Computed values

r2SCAN shifted to the HSE06 gap predicts that La₂BiCuS₅ in Pnma has a long-wavelength index of refraction of 2.97, an optical permittivity ε_opt of 8.82, a n(589 nm) of 3.40, a long-wavelength Δn of 0.090, a Δn at 589 nm of 0.244 and an E_onset (direct absorption, α = 1/μm) of 1.95 eV.
r2SCAN+U shifted to the HSE06 gap predicts that CaCoTeO6 in Cc has a long-wavelength index of refraction of 2.13, an optical permittivity ε_opt of 4.53, a n(589 nm) of 2.25, a long-wavelength Δn of 0.213, a Δn at 589 nm of 0.272 and an Abbe number of 11.
r2SCAN+rVV10 shifted to the HSE06 gap gives K₂NbBrCl₆ in P1 a long-wavelength index of refraction of 1.94, an optical permittivity ε_opt of 3.76, a n(589 nm) of 1.67, a long-wavelength Δn of 0.269, a Δn at 589 nm of 0.314 and an E_onset (direct absorption, α = 1/μm) of 1.66 eV.
r2SCAN shifted to the HSE06 gap gives NaTlCeF6 in P-31c a long-wavelength index of refraction of 1.56, an optical permittivity ε_opt of 2.44, a n(589 nm) of 1.59, a long-wavelength Δn of 0.020, a Δn at 589 nm of 0.019 and an Abbe number of 24.
r2SCAN+rVV10 shifted to the HSE06 gap gives Rb3Y3NbS8 in R-3m a long-wavelength index of refraction of 2.27, an optical permittivity ε_opt of 5.13, a n(589 nm) of 2.31, a long-wavelength Δn of 0.198, a Δn at 589 nm of 0.228 and an E_onset (direct absorption, α = 1/μm) of 1.44 eV.
r2SCAN+rVV10 shifted to the HSE06 gap gives Cs₂AmCl₈ in C2/m a long-wavelength index of refraction of 1.81, an optical permittivity ε_opt of 3.27, a n(589 nm) of 1.99, a long-wavelength Δn of 0.184, a Δn at 589 nm of 0.384 and an E_onset (direct absorption, α = 1/μm) of 2.14 eV.
r2SCAN shifted to the HSE06 gap predicts that Li₃NpV₂Se₆ in P1̄ has a long-wavelength index of refraction of 2.89, an optical permittivity ε_opt of 8.33, a n(589 nm) of 2.92, a long-wavelength Δn of 0.665, a Δn at 589 nm of 0.736 and an E_onset (direct absorption, α = 1/μm) of 1.37 eV.
r2SCAN+rVV10 shifted to the HSE06 gap gives C₁₂H₁₆FeN₆O₂S₂ in P1̄ a long-wavelength index of refraction of 1.90, an optical permittivity ε_opt of 3.61, a n(589 nm) of 2.02, a long-wavelength Δn of 0.290, a Δn at 589 nm of 0.461 and an E_onset (direct absorption, α = 1/μm) of 2.59 eV.
r2SCAN+rVV10 shifted to the HSE06 gap gives C₁₂H₂₂O₆Zn in P1̄ a long-wavelength index of refraction of 1.64, an optical permittivity ε_opt of 2.68, a n(589 nm) of 1.67, a long-wavelength Δn of 0.247, a Δn at 589 nm of 0.296 and an Abbe number of 26.
r2SCAN+rVV10 shifted to the HSE06 gap gives RbNa₂PuBr₆ in R3 a long-wavelength index of refraction of 1.66, an optical permittivity ε_opt of 2.76, a n(589 nm) of 1.68, a long-wavelength Δn of 0.004, a Δn at 589 nm of 0.005 and an Abbe number of 44.
r2SCAN shifted to the HSE06 gap gives Pu2O2S in P-3m1 a long-wavelength index of refraction of 2.57, an optical permittivity ε_opt of 6.60, a n(589 nm) of 3.05, a long-wavelength Δn of 0.213, a Δn at 589 nm of 0.752 and an E_onset (direct absorption, α = 1/μm) of 2.28 eV.
r2SCAN shifted to the HSE06 gap predicts that AgRhSnS4 in Imma has a long-wavelength index of refraction of 3.05, an optical permittivity ε_opt of 9.32, a n(589 nm) of 3.77, a long-wavelength Δn of 0.050, a Δn at 589 nm of 0.200 and an E_onset (direct absorption, α = 1/μm) of 2.03 eV.
r2SCAN+rVV10 shifted to the HSE06 gap predicts that Rb₅O₂Br in Cmcm has a long-wavelength index of refraction of 1.75, an optical permittivity ε_opt of 3.07, a n(589 nm) of 1.96, a long-wavelength Δn of 0.163, a Δn at 589 nm of 0.428 and an E_onset (direct absorption, α = 1/μm) of 1.87 eV.
r2SCAN+U shifted to the HSE06 gap predicts that Na₅CoO₂(CO₃) in P2 has a long-wavelength index of refraction of 1.72, an optical permittivity ε_opt of 2.95, a n(589 nm) of 1.82, a long-wavelength Δn of 0.125, a Δn at 589 nm of 0.220 and an Abbe number of 6.8.
r2SCAN+U shifted to the HSE06 gap predicts that K₂NiSnO₄ in C2 has a long-wavelength index of refraction of 1.81, an optical permittivity ε_opt of 3.27, a n(589 nm) of 1.86, a long-wavelength Δn of 0.076, a Δn at 589 nm of 0.084 and an Abbe number of 18.
r2SCAN shifted to the HSE06 gap gives GaNbO₄ in Pnc2 a long-wavelength index of refraction of 2.19, an optical permittivity ε_opt of 4.78, a n(589 nm) of 2.24, a long-wavelength Δn of 0.156, a Δn at 589 nm of 0.175 and an Abbe number of 28.
r2SCAN+rVV10 shifted to the HSE06 gap predicts that HfSnSe₃ in P2₁/m has a long-wavelength index of refraction of 3.46, an optical permittivity ε_opt of 12.0, a n(589 nm) of 4.22, a long-wavelength Δn of 0.854, a Δn at 589 nm of 1.930 and an E_onset (direct absorption, α = 1/μm) of 0.56 eV.
r2SCAN+rVV10 shifted to the HSE06 gap predicts that Rb₂CuAs in Cmcm has a long-wavelength index of refraction of 2.46, an optical permittivity ε_opt of 6.07, a n(589 nm) of 2.93, a long-wavelength Δn of 0.322, a Δn at 589 nm of 0.606 and an E_onset (direct absorption, α = 1/μm) of 2.30 eV.
r2SCAN shifted to the HSE06 gap predicts that AuPO₄ in I4̄ has a long-wavelength index of refraction of 2.06, an optical permittivity ε_opt of 4.25, a n(589 nm) of 2.16, a long-wavelength Δn of 0.404, a Δn at 589 nm of 0.475 and an Abbe number of 14.
r2SCAN shifted to the HSE06 gap gives Lu₆Ge₄O₁₇ in P2/c a long-wavelength index of refraction of 1.82, an optical permittivity ε_opt of 3.30, a n(589 nm) of 1.84, a long-wavelength Δn of 0.008, a Δn at 589 nm of 0.008 and an Abbe number of 54.
r2SCAN+rVV10 shifted to the HSE06 gap gives C₁₀H₁₁NOS in P1̄ a long-wavelength index of refraction of 1.77, an optical permittivity ε_opt of 3.15, a n(589 nm) of 1.81, a long-wavelength Δn of 0.304, a Δn at 589 nm of 0.336 and an Abbe number of 32.
r2SCAN shifted to the HSE06 gap predicts that Sr₂V₂O₇ in P1̄ has a long-wavelength index of refraction of 1.96, an optical permittivity ε_opt of 3.85, a n(589 nm) of 2.01, a long-wavelength Δn of 0.067, a Δn at 589 nm of 0.075 and an Abbe number of 27.
r2SCAN shifted to the HSE06 gap gives WO₃ in P2₁/c a long-wavelength index of refraction of 2.25, an optical permittivity ε_opt of 5.07, a n(589 nm) of 2.35, a long-wavelength Δn of 0.111, a Δn at 589 nm of 0.150 and an Abbe number of 17. Experiment gives WO3 (amorphous) a refractive index of 2.5 (film, at 500 nm, effective index, CVD at 200 C on Si(111), as-deposited, possibly off-stoichiometric, ellipsometry). Experiment gives WO3 (phase not stated) an electronic permittivity of 5 (298 K, evaporated film).
r2SCAN shifted to the HSE06 gap predicts that SrLaCuGaO₅ in Cc has a long-wavelength index of refraction of 2.00, an optical permittivity ε_opt of 3.99, a n(589 nm) of 2.07, a long-wavelength Δn of 0.185, a Δn at 589 nm of 0.250 and an Abbe number of 17.
r2SCAN+rVV10 shifted to the HSE06 gap gives Cs₃Y₃USe₈ in R3̄m a long-wavelength index of refraction of 2.14, an optical permittivity ε_opt of 4.57, a n(589 nm) of 2.24, a long-wavelength Δn of 0.131, a Δn at 589 nm of 0.202 and an E_onset (direct absorption, α = 1/μm) of 2.43 eV.
r2SCAN+U shifted to the HSE06 gap predicts that Cu₃TiO₄ in P2₁/c has a long-wavelength index of refraction of 2.59, an optical permittivity ε_opt of 6.72, a n(589 nm) of 3.03, a long-wavelength Δn of 0.280, a Δn at 589 nm of 0.544 and an E_onset (direct absorption, α = 1/μm) of 2.28 eV.
r2SCAN+rVV10 shifted to the HSE06 gap predicts that SiSe in Cmc2₁ has a long-wavelength index of refraction of 2.80, an optical permittivity ε_opt of 7.86, a n(589 nm) of 2.76, a long-wavelength Δn of 0.180, a Δn at 589 nm of 0.646 and an E_onset (direct absorption, α = 1/μm) of 1.15 eV.
r2SCAN shifted to the HSE06 gap predicts that BeCdSi₂P₄ in I4̄ has a long-wavelength index of refraction of 3.01, an optical permittivity ε_opt of 9.05, a n(589 nm) of 3.32, a long-wavelength Δn of 0.027, a Δn at 589 nm of 0.048 and an E_onset (direct absorption, α = 1/μm) of 2.58 eV.
r2SCAN shifted to the HSE06 gap predicts that BeSnN2 in I-42d has a long-wavelength index of refraction of 2.40, an optical permittivity ε_opt of 5.75, a n(589 nm) of 2.54, a long-wavelength Δn of 0.097, a Δn at 589 nm of 0.130 and an E_onset (direct absorption, α = 1/μm) of 2.47 eV.
r2SCAN+rVV10 shifted to the HSE06 gap predicts that BaSnOTe in Pnma has a long-wavelength index of refraction of 3.05, an optical permittivity ε_opt of 9.30, a n(589 nm) of 4.08, a long-wavelength Δn of 0.881, a Δn at 589 nm of 2.355 and an E_onset (direct absorption, α = 1/μm) of 1.59 eV.
r2SCAN shifted to the HSE06 gap predicts that Na₅Tm₄Si₄O₁₆F in I4̄ has a long-wavelength index of refraction of 1.69, an optical permittivity ε_opt of 2.85, a n(589 nm) of 1.70, a long-wavelength Δn of 0.006, a Δn at 589 nm of 0.005 and an Abbe number of 66.
r2SCAN shifted to the HSE06 gap gives Sr₃WN₄ in Pmn2₁ a long-wavelength index of refraction of 2.20, an optical permittivity ε_opt of 4.84, a n(589 nm) of 2.30, a long-wavelength Δn of 0.032, a Δn at 589 nm of 0.041 and an Abbe number of 16.